r2SCAN-D4//ωB97X-D3(BJ) gives WCl<sub>5</sub> + AlH<sub>3</sub> → WHCl<sub>4</sub> + AlH<sub>2</sub>Cl (gas-phase ligand exchange) (remark: not checked against measurements; strong spin-orbit coupling is left out) a reaction enthalpy at 298 K of -73.9 kJ/mol. PW6B95-D3(BJ)//ωB97X-D3(BJ) gives the gas-phase insertion pathway from ZnCl<sub>2</sub> + SiF<sub>2</sub> to Zn(SiClF<sub>2</sub>)Cl a reaction enthalpy at 298 K of -138.0 kJ/mol. CCSD(T)//PBE0-D3(BJ) predicts that the gas-phase reaction Mo(C6H6)(CO)3 → Mo(C6H6)(CO)2 + CO (remark: the same calculation in ωB97M-V missed its lab check) has a reaction enthalpy at 298 K of 209.3 kJ/mol. PBE0-D3(BJ) gives the gas-phase reaction Co(acac)3 + HF → CoF(acac)2 + Hacac (acac: acetylacetonato) (remark: not checked against measurements; the functionals disagree widely; a ground state's spin is unsure) a reaction enthalpy at 298 K of 59.4 kJ/mol and a reaction entropy at 298 K and 1 bar of 117 J/(mol K). r2SCAN-D4//PBE0-D3(BJ) gives the gas-phase reaction PdCp(allyl) + H2O → PdCp(OH) + propene (remark: not checked against measurements; a ground state's spin is unsure) a reaction enthalpy at 298 K of 146.2 kJ/mol. PBE0-D3(BJ) gives the gas-phase reaction Ir(EtCp)(cod) → Ir(EtCp) + cod (cod: 1,5-cyclooctadiene) (remark: not checked against measurements) a reaction enthalpy at 298 K of 501.1 kJ/mol and a reaction entropy at 298 K and 1 bar of 242 J/(mol K). ωB97M-V//PBE0-D3(BJ) predicts that the gas-phase reaction AlH2Et → AlH + C2H6 (remark: not checked against measurements) has a reaction enthalpy at 298 K of 98.8 kJ/mol, a Gibbs energy of reaction at 298 K and 1 bar of 66 kJ/mol, a Gibbs energy of reaction at 500 K and 1 bar of 43 kJ/mol and a Gibbs energy of reaction at 700 K and 1 bar of 21 kJ/mol. ωB97M-V//ωB97X-D3(BJ) gives the gas-phase abstraction Ir(acac)(cod) + H → Ir(cyclo[CH2CH2CHCHCH2CHCHCH])(acac) + H2 (acac: acetylacetonate, cod: 1,5-cyclooctadiene) (remark: this method missed its lab check on transition metals' reaction enthalpies) a reaction enthalpy at 298 K of -49.4 kJ/mol, a Gibbs energy of reaction at 100 °C and 1 bar of -61.3 kJ/mol, a Gibbs energy of reaction at 200 °C and 1 bar of -64.8 kJ/mol, a Gibbs energy of reaction at 300 °C and 1 bar of -68.4 kJ/mol and a Gibbs energy of reaction at 400 °C and 1 bar of -72.1 kJ/mol. PBE0-D3(BJ) gives the gas-phase reaction Ru(cymene)(chd) → Ru(cyclo[C(CH3)CHCHC(CHCH3)CHCH])(chd) + CH3 (chd: 1,3-cyclohexadiene, cymene: p-cymene) (remark: not checked against measurements) a reaction enthalpy at 298 K of 316.4 kJ/mol and a reaction entropy at 298 K and 1 bar of 182 J/(mol K). PW6B95-D3(BJ)//ωB97X-D3(BJ) predicts that the gas-phase reaction Al(CH3)3 + Si(NH2)(OSiH3)3 → Al(CH3)2(NH2) + Si(CH3)(OSiH3)3 (second reactant: a molecular model of an amino group on oxide; surface modeled: silicon oxynitride) (remark: not checked against measurements) has a reaction enthalpy at 298 K of -42.3 kJ/mol. PW6B95-D3(BJ)//ωB97X-D3(BJ) gives the gas-phase addition of H<sub>2</sub>O to Ta((CH<sub>3</sub>)<sub>3</sub>CN)(N(CH<sub>3</sub>)<sub>2</sub>)3 to give Ta((CH<sub>3</sub>)<sub>3</sub>CNH)(N(CH<sub>3</sub>)<sub>2</sub>)3(OH) (with H<sub>2</sub>O as the second reactant) (remark: not checked against measurements) a reaction enthalpy at 298 K of -86.7 kJ/mol. r2SCAN-D4//ωB97X-D3(BJ) predicts that the gas-phase reaction Hf(CH3)2Cp2 + B(OH)(OSiH3)2 → Hf(OB(OSiH3)2)(CH3)2Cp + CpH (second reactant: a molecular model of boron's hydroxyl; surface modeled: silica) (remark: not checked against measurements) has a reaction enthalpy at 298 K of 2.3 kJ/mol.